DFT results

When Cd at the Hg position (Cd_Hg) (site 5 of 5) in Hg5Zn2Se2Te5 in Cm (substitution level 1/15) is calculated with DFT (PBEsol) (remark: doubtful), the substitution energy is -0.45 eV.

When Ni at the Pt position (Ni_Pt) (6-fold site) in La-Pt-Ga compound La3Pt4Ga4 in C2/m (substitution level 1/12) is calculated with optB88-vdW (remark: doubtful: it includes the strain energy of another functional's geometry), the substitution energy is 1.22 eV.

We ran MACE-MPA-0 (machine-learned potential) on Te at the Al position (Te_Al) in aluminum nitride AlN in F-43m (substitution level 1/27) and found that its substitution energy is 6.95 eV.

We ran PET-OMAD-S (machine-learned potential) on Sb at the Te position (Sb_Te) (site 3 of 3) in a sheet of HfZr2Se3Te3 (substitution level 1/9) and found that its substitution energy is 1.46 eV.

We ran r²SCAN+SOC on Al at the Si position (Al_Si) in iridium platinum silicide IrPtSi4 in Fddd (substitution level 1/16) (remark: doubtful: it includes the strain energy of another functional's geometry) and found that its substitution energy is -0.77 eV.

When Ti at the Sc position (Ti_Sc) (8-fold site) in scandium silicide Sc5Si3 in P6_3/mcm (substitution level 1/30) is calculated with DFT (r2SCAN), the substitution energy is 0.33 eV.

When Li at the Cu position (Li_Cu) in AuCu I (substitution level 1/16) is calculated with DFT (r2SCAN), the substitution energy is -1.03 eV.

We ran r²SCAN+SOC on La at the Ba position (La_Ba) in Ba-Mg-Pd-In compound Ba2MgPd4In3 in C222 (substitution level 1/6) (remark: doubtful: it includes the strain energy of another functional's geometry) and found that its substitution energy is -0.26 eV.

When Ga at the Zr position (Ga_Zr) in monoclinic ZrO2 in P2_1/c (substitution level 1/8) is calculated with DFT (r2SCAN), the substitution energy is 8.12 eV.

When vanadium at the W position in chromium hafnium tungsten carbide Cr2Hf2WC5 in R-3m (substitution level 1/4) is calculated with DFT (r2SCAN), the substitution energy is -1.10 eV.

We ran DFT (r2SCAN) on Mg at the Zr position (Mg_Zr) in reidite (ZrSiO4) (substitution level 1/8) and found that its substitution energy is 8.15 eV.

We ran DFT (PBEsol) on Mo at the Ti position (Mo_Ti) (site 2 of 2) in zirconium titanium nitride Zr4Ti3N7 in P-1 (substitution level 1/6) and found that its substitution energy is 2.81 eV.